Computed values

Crystal & Space group & Case & Functional & Remark & Calculated E$_{gap}$ [eV] \\
\hline
ZnGaAsO & Pca2$_{1}$ & - & DD-PBE0 & - & 0.98 \\
MgZnTe$_{2}$ & I$\bar{4}$2d & - & HISS & - & 3.14 \\
Ga3P2As & P3m1 & -2.25% biaxial strain in the (0001) plane, other dimensions held & PBE0@PBE & - & 2.46 \\
BaLaRuO$_{4}$ & I4mm & - & HSE06 & doubtful: the run may have ended in a false, metastable or unconverged electronic or spin state & 0.00 \\